Calculated properties

crystal	functional	remark	log10(k<sub>des</sub>/s⁻¹) at 200 °C	log10(k<sub>des</sub>/s⁻¹) at 300 °C	log10(k<sub>des</sub>/s⁻¹) at 400 °C
H2 adsorbed on Mo(321)	detailed balance with unit sticking on rev-vdW-DF2	this method missed its lab check on binding energies	10.3	11.0	11.5
cyclo[C(CH2CH3)CH2CH2CH2CH2CH] adsorbed on Ru(0001)	detailed balance with unit sticking on optB88-vdW//rev-vdW-DF2	the same calculation in rev-vdW-DF2 missed its lab check on binding energies	2.3	5.0	6.9
SiHBr3 adsorbed on Si-terminated hexagonal MoSi2(10-11)	detailed balance with unit sticking on r²SCAN+rVV10//rev-vdW-DF2	the same calculation in rev-vdW-DF2 missed its lab check on binding energies	11.9	12.6	13.1